Simulation summary

double perovskite MoZnBa2O6
functional: HSE06 hybrid DFT
computed lowest direct band-gap energy E_dir: 3.785 eV
median optical transition energy E_med: 9.223 eV

orthorhombic ordered W0.5Mo0.5O2 in Amm2, no. 38
functional: HSE06 hybrid DFT
computed lowest direct band-gap energy E_dir: 2.139 eV